First-principles data

When a calcium dopant on a strontium site in tetragonal ordered Sr₂Sb₀.₅As₀.₅ in P4/mmm, no. 123 (1-in-16 replacement) is calculated with hybrid DFT (HSE06), the ΔE_sub is 0.1 eV.

When a lead dopant on an yttrium site in scheelite-type YVO₄ in I4₁/a, no. 88 (1-in-8 replacement) is calculated with DFT (r2SCAN) (remark: doubtful: it includes the strain energy of another functional's geometry), the ΔE_sub is 8.4 eV.